At the DFT-LDA level, polar o-HfO₂ with 3.12% of the cations replaced by Ba and 1.56% of the O sites left vacant as compensation (epitaxially strained to the (001) plane of the polar phase at +3% biaxial strain, in its own lowest-energy orientation, single Hf₃₁BaO₆₃ SQS) (remark: not checked against measurements) shows a shortest cell edge in the pseudocubic setting of 4.887 Å, a pseudocubic lattice parameter b_pc, with a_pc ≤ b_pc ≤ c_pc of 5.128 Å and a largest of the three pseudocubic cell lengths of 5.358 Å.
According to GGA-PBEsol, ZrO₂ in the tetragonal P42/nmc structure with Nb replacing 6.25% of the cations and N replacing 3.12% of the anions (unstressed, disorder represented by a single Zr₃₀Nb₂O₆₂N₂ quasirandom cell) (remark: not checked against measurements) has a shortest cell edge in the pseudocubic setting of 5.066 Å, a pseudocubic lattice parameter b_pc, with a_pc ≤ b_pc ≤ c_pc of 5.068 Å and a largest of the three pseudocubic cell lengths of 5.182 Å.
According to DFT-LDA, polar o-HfO₂ with 3.12% of the cations replaced by Mg and 1.56% of the O sites left vacant as compensation (epitaxially strained to the (111) plane of the polar phase at +2% biaxial strain, in its own lowest-energy orientation, single Hf₃₁MgO₆₃ SQS) (remark: not checked against measurements) has a shortest cell edge in the pseudocubic setting of 5.020 Å, a pseudocubic lattice parameter b_pc, with a_pc ≤ b_pc ≤ c_pc of 5.036 Å and a largest of the three pseudocubic cell lengths of 5.220 Å.
At the HSE level, C-doped monoclinic ZrO₂ (P21/c) with 12.5% of cation sites substituted (unstressed, disorder represented by a single Zr₂₈C₄O₆₄ quasirandom cell) (remark: not checked against measurements) shows a shortest cell edge in the pseudocubic setting of 5.150 Å, a pseudocubic lattice parameter b_pc, with a_pc ≤ b_pc ≤ c_pc of 5.221 Å and a largest of the three pseudocubic cell lengths of 5.347 Å.
At the DFT-LDA level, m-phase HfO₂ (P21/c) containing magnesium at 6.25% and tantalum at 12.5% of all cations (unstressed, disorder represented by a single Hf₂₆Ta₄Mg₂O₆₄ quasirandom cell) (remark: not checked against measurements) shows a shortest cell edge in the pseudocubic setting of 5.024 Å, a pseudocubic lattice parameter b_pc, with a_pc ≤ b_pc ≤ c_pc of 5.117 Å and a largest of the three pseudocubic cell lengths of 5.196 Å.
According to r2SCAN+rVV10, monoclinic (P21/c) ZrO2 with Tm on 12.5% of the cation sites and compensating vacancies on 3.12% of the O sites (stress-free, one quasi-random Zr28Tm4O62 cell) (remark: not checked against measurements) has a shortest cell edge in the pseudocubic setting of 5.198 Å, a pseudocubic lattice parameter b_pc, with a_pc ≤ b_pc ≤ c_pc of 5.211 Å and a largest of the three pseudocubic cell lengths of 5.356 Å.
At the r²SCAN level, P42/nmc tetragonal HfO₂, Pb on 9.38% of cation sites, compensating O vacancies on 4.69% of O sites (unstressed, disorder represented by a single Hf₂₉Pb₃O₆₁ quasirandom cell) (remark: not checked against measurements; the tetragonal cell is distorted, and is tetragonal only on average) shows a shortest cell edge in the pseudocubic setting of 5.110 Å, a pseudocubic lattice parameter b_pc, with a_pc ≤ b_pc ≤ c_pc of 5.118 Å and a largest of the three pseudocubic cell lengths of 5.183 Å.
According to DFT-LDA, monoclinic (P21/c) ZrO2 with Ca on 3.12% of the cation sites and compensating vacancies on 1.56% of the O sites (clamped to the polar phase's (001) plane at +2% biaxial strain, in its own lowest orientation, one quasi-random Zr31CaO63 cell) (remark: not checked against measurements) has a shortest cell edge in the pseudocubic setting of 5.120 Å, a pseudocubic lattice parameter b_pc, with a_pc ≤ b_pc ≤ c_pc of 5.120 Å and a largest of the three pseudocubic cell lengths of 5.318 Å.
According to DFT-LDA, P42/nmc tetragonal Hf₀.₅Zr₀.₅O₂, Ba on 6.25% of cation sites, compensating O vacancies on 3.12% of O sites (unstressed, disorder represented by a single Hf₁₅Zr₁₅Ba₂O₆₂ quasirandom cell) (remark: not checked against measurements; the tetragonal cell is distorted, and is tetragonal only on average) has a shortest cell edge in the pseudocubic setting of 5.068 Å, a pseudocubic lattice parameter b_pc, with a_pc ≤ b_pc ≤ c_pc of 5.088 Å and a largest of the three pseudocubic cell lengths of 5.136 Å.
At the r2SCAN+rVV10 level, monoclinic (P21/c) Hf0.5Zr0.5O2 with Gd on 6.25% of the cation sites and compensating vacancies on 1.56% of the O sites (stress-free, one quasi-random Hf15Zr15Gd2O63 cell) (remark: not checked against measurements) shows a shortest cell edge in the pseudocubic setting of 5.154 Å, a pseudocubic lattice parameter b_pc, with a_pc ≤ b_pc ≤ c_pc of 5.212 Å and a largest of the three pseudocubic cell lengths of 5.316 Å.
At the GGA-PBEsol level, P42/nmc tetragonal Hf₀.₅Zr₀.₅O₂ containing 12.5% indium and 12.5% niobium on the metal sites (unstressed, disorder represented by a single Hf₁₂Zr₁₂In₄Nb₄O₆₄ quasirandom cell) (remark: not checked against measurements) shows a shortest cell edge in the pseudocubic setting of 5.062 Å, a pseudocubic lattice parameter b_pc, with a_pc ≤ b_pc ≤ c_pc of 5.068 Å and a largest of the three pseudocubic cell lengths of 5.233 Å.
According to GGA-PBEsol, P21/c Hf₀.₅Zr₀.₅O₂ with 6.25% of the cations replaced by Mn, charge-balanced by O vacancies at 3.12% site concentration (unstressed, disorder represented by a single Hf₁₅Zr₁₅Mn₂O₆₂ quasirandom cell) (remark: not checked against measurements) has a shortest cell edge in the pseudocubic setting of 5.121 Å, a pseudocubic lattice parameter b_pc, with a_pc ≤ b_pc ≤ c_pc of 5.183 Å and a largest of the three pseudocubic cell lengths of 5.286 Å.
According to HSE, P42/nmc tetragonal Hf₀.₂₅Zr₀.₇₅O₂, Sc on 6.25% of cation sites, compensating O vacancies on 1.56% of O sites (unstressed, disorder represented by a single Zr₂₃Hf₇Sc₂O₆₃ quasirandom cell) (remark: not checked against measurements) has a shortest cell edge in the pseudocubic setting of 5.069 Å, a pseudocubic lattice parameter b_pc, with a_pc ≤ b_pc ≤ c_pc of 5.069 Å and a largest of the three pseudocubic cell lengths of 5.172 Å.
According to GGA-PBEsol, the antipolar Pbca phase of Hf₀.₅Zr₀.₅O₂ with Y substituted on 6.25% of the cation sites and 1.56% of the O sites vacant for charge compensation (epitaxially strained to the (111) plane of the polar phase at -3% biaxial strain, in its own lowest-energy orientation, single Hf₁₅Zr₁₅Y₂O₆₃ SQS) (remark: not checked against measurements) has a shortest cell edge in the pseudocubic setting of 4.971 Å, a pseudocubic lattice parameter b_pc, with a_pc ≤ b_pc ≤ c_pc of 5.035 Å and a largest of the three pseudocubic cell lengths of 5.187 Å.
According to r²SCAN, Ti-doped monoclinic Hf₀.₅Zr₀.₅O₂ (P21/c) with 3.12% of cation sites substituted (unstressed, disorder represented by a single Zr₁₆Hf₁₅TiO₆₄ quasirandom cell) (remark: not checked against measurements) has a shortest cell edge in the pseudocubic setting of 5.124 Å, a pseudocubic lattice parameter b_pc, with a_pc ≤ b_pc ≤ c_pc of 5.195 Å and a largest of the three pseudocubic cell lengths of 5.308 Å.
At the r2SCAN+rVV10 level, P42/nmc tetragonal HfO₂, Al on 6.25% of cation sites, compensating O vacancies on 1.56% of O sites (epitaxially strained to the (111) plane of the polar phase at +2% biaxial strain, in its own lowest-energy orientation, single Hf₃₀Al₂O₆₃ SQS) (remark: not checked against measurements; the tetragonal cell is distorted, and is tetragonal only on average) shows a shortest cell edge in the pseudocubic setting of 5.064 Å, a pseudocubic lattice parameter b_pc, with a_pc ≤ b_pc ≤ c_pc of 5.072 Å and a largest of the three pseudocubic cell lengths of 5.229 Å.
According to DFT-LDA, the antipolar Pbca phase of HfO₂ with Ni substituted on 9.38% of the cation sites and 4.69% of the O sites vacant for charge compensation (unstressed, disorder represented by a single Hf₂₉Ni₃O₆₁ quasirandom cell) (remark: not checked against measurements; an electronic state is unsure) has a shortest cell edge in the pseudocubic setting of 4.953 Å, a pseudocubic lattice parameter b_pc, with a_pc ≤ b_pc ≤ c_pc of 5.011 Å and a largest of the three pseudocubic cell lengths of 5.123 Å.
At the DFT-LDA level, tetragonal (P42/nmc) HfO2 with Gd on 6.25% of the cation sites and F on 3.12% of the anion sites (stress-free, one quasi-random Hf30Gd2O62F2 cell) (remark: not checked against measurements; the tetragonal cell is distorted, and is tetragonal only on average) shows a shortest cell edge in the pseudocubic setting of 5.037 Å, a pseudocubic lattice parameter b_pc, with a_pc ≤ b_pc ≤ c_pc of 5.047 Å and a largest of the three pseudocubic cell lengths of 5.125 Å.
According to GGA-PBEsol, Pca2₁ ZrO₂ (polar-phase (001) in-plane lattice, ε_∥ = +3%, this phase in its lowest-energy epitaxial orientation) (remark: not checked against measurements) has a shortest cell edge in the pseudocubic setting of 4.955 Å, a pseudocubic lattice parameter b_pc, with a_pc ≤ b_pc ≤ c_pc of 5.202 Å and a largest of the three pseudocubic cell lengths of 5.415 Å.
According to GGA-PBEsol, P21/c ZrO₂ co-doped with 12.5% Al on the cation sublattice and 6.25% F on the anion sublattice (unstressed, disorder represented by a single Zr₂₈Al₄O₆₀F₄ quasirandom cell) (remark: not checked against measurements) has a shortest cell edge in the pseudocubic setting of 5.088 Å, a pseudocubic lattice parameter b_pc, with a_pc ≤ b_pc ≤ c_pc of 5.126 Å and a largest of the three pseudocubic cell lengths of 5.329 Å.
According to r²SCAN, antipolar orthorhombic (Pbca) Hf0.5Zr0.5O2 with S on 3.12% of the anion sites (unstressed, disorder represented by a single Hf₁₆Zr₁₆O₆₂S₂ quasirandom cell) (remark: not checked against measurements) has a shortest cell edge in the pseudocubic setting of 5.054 Å, a pseudocubic lattice parameter b_pc, with a_pc ≤ b_pc ≤ c_pc of 5.105 Å and a largest of the three pseudocubic cell lengths of 5.291 Å.
At the r²SCAN level, P42/nmc tetragonal ZrO₂, La on 12.5% of cation sites, compensating O vacancies on 3.12% of O sites (unstressed, disorder represented by a single Zr₂₈La₄O₆₂ quasirandom cell) (remark: not checked against measurements) shows a shortest cell edge in the pseudocubic setting of 5.169 Å, a pseudocubic lattice parameter b_pc, with a_pc ≤ b_pc ≤ c_pc of 5.173 Å and a largest of the three pseudocubic cell lengths of 5.241 Å.
According to r2SCAN+rVV10, monoclinic (P21/c) Hf0.5Zr0.5O2 with Sr on 3.12% of the cation sites and compensating vacancies on 1.56% of the O sites (clamped to the polar phase's (111) plane at 0% biaxial strain, in its own lowest orientation, one quasi-random Zr16Hf15SrO63 cell) (remark: not checked against measurements; the monoclinic phase is strongly distorted) has a shortest cell edge in the pseudocubic setting of 5.082 Å, a pseudocubic lattice parameter b_pc, with a_pc ≤ b_pc ≤ c_pc of 5.176 Å and a largest of the three pseudocubic cell lengths of 5.402 Å.
According to r2SCAN+rVV10, Ge-doped monoclinic Hf₀.₅Zr₀.₅O₂ (P21/c) with 6.25% of cation sites substituted (epitaxially strained to the (001) plane of the polar phase at -3% biaxial strain, in its own lowest-energy orientation, single Hf₁₅Zr₁₅Ge₂O₆₄ SQS) (remark: not checked against measurements) has a shortest cell edge in the pseudocubic setting of 4.867 Å, a pseudocubic lattice parameter b_pc, with a_pc ≤ b_pc ≤ c_pc of 5.119 Å and a largest of the three pseudocubic cell lengths of 5.395 Å.
At the DFT-LDA level, polar o-ZrO₂ with 6.25% of the cations replaced by Y and 1.56% of the O sites left vacant as compensation (epitaxially strained to the (111) plane of the polar phase at 0% biaxial strain, in its own lowest-energy orientation, single Zr₃₀Y₂O₆₃ SQS) (remark: not checked against measurements) shows a shortest cell edge in the pseudocubic setting of 5.033 Å, a pseudocubic lattice parameter b_pc, with a_pc ≤ b_pc ≤ c_pc of 5.066 Å and a largest of the three pseudocubic cell lengths of 5.215 Å.
According to GGA-PBEsol, P42/nmc tetragonal ZrO₂ containing 12.5% lutetium and 12.5% niobium on the metal sites (unstressed, disorder represented by a single Zr₂₄Lu₄Nb₄O₆₄ quasirandom cell) (remark: not checked against measurements) has a shortest cell edge in the pseudocubic setting of 5.081 Å, a pseudocubic lattice parameter b_pc, with a_pc ≤ b_pc ≤ c_pc of 5.099 Å and a largest of the three pseudocubic cell lengths of 5.170 Å.
At the DFT-LDA level, monoclinic (P21/c) HfO₂ where Al and Ti occupy 6.25% and 3.12% of the cation sites and compensating vacancies occupy 1.56% of the O sites (unstressed, disorder represented by a single Hf₂₉Al₂TiO₆₃ quasirandom cell) (remark: not checked against measurements) shows a shortest cell edge in the pseudocubic setting of 5.038 Å, a pseudocubic lattice parameter b_pc, with a_pc ≤ b_pc ≤ c_pc of 5.096 Å and a largest of the three pseudocubic cell lengths of 5.217 Å.
According to r²SCAN, polar orthorhombic (Pca21) ZrO2 with Al on 6.25% of the cation sites and compensating vacancies on 1.56% of the O sites (clamped to the polar phase's (001) plane at +2% biaxial strain, in its own lowest orientation, one quasi-random Zr30Al2O63 cell) (remark: not checked against measurements) has a shortest cell edge in the pseudocubic setting of 4.999 Å, a pseudocubic lattice parameter b_pc, with a_pc ≤ b_pc ≤ c_pc of 5.155 Å and a largest of the three pseudocubic cell lengths of 5.382 Å.
According to r²SCAN, monoclinic (P21/c) ZrO2 with Ce on 6.25% of the cation sites, with the dopants filling adjacent cation planes in turn, normal to the polar phase's b axis (stress-free, Zr30Ce2O64 cell) has a shortest cell edge in the pseudocubic setting of 5.182 Å, a pseudocubic lattice parameter b_pc, with a_pc ≤ b_pc ≤ c_pc of 5.245 Å and a largest of the three pseudocubic cell lengths of 5.352 Å.
At the r2SCAN+rVV10 level, tetragonal (P42/nmc) Hf0.5Zr0.5O2 with Er on 6.25% of the cation sites and compensating vacancies on 1.56% of the O sites (clamped to the polar phase's (001) plane at +2% biaxial strain, in its own lowest orientation, one quasi-random Hf15Zr15Er2O63 cell) (remark: not checked against measurements; the tetragonal cell is distorted, and is tetragonal only on average) shows a shortest cell edge in the pseudocubic setting of 5.150 Å, a pseudocubic lattice parameter b_pc, with a_pc ≤ b_pc ≤ c_pc of 5.156 Å and a largest of the three pseudocubic cell lengths of 5.366 Å.
At the r²SCAN level, m-phase ZrO₂ (P21/c) containing scandium at 6.25% and tantalum at 6.25% of all cations (unstressed, disorder represented by a single Zr₂₈Sc₂Ta₂O₆₄ quasirandom cell) (remark: not checked against measurements) shows a shortest cell edge in the pseudocubic setting of 5.137 Å, a pseudocubic lattice parameter b_pc, with a_pc ≤ b_pc ≤ c_pc of 5.208 Å and a largest of the three pseudocubic cell lengths of 5.316 Å.
According to r2SCAN+rVV10, antipolar orthorhombic Pbca Hf₀.₅Zr₀.₅O₂ with cation fractions of 6.25% lanthanum and 6.25% tantalum (unstressed, disorder represented by a single Hf₁₄Zr₁₄La₂Ta₂O₆₄ quasirandom cell) (remark: not checked against measurements) has a shortest cell edge in the pseudocubic setting of 5.050 Å, a pseudocubic lattice parameter b_pc, with a_pc ≤ b_pc ≤ c_pc of 5.101 Å and a largest of the three pseudocubic cell lengths of 5.255 Å.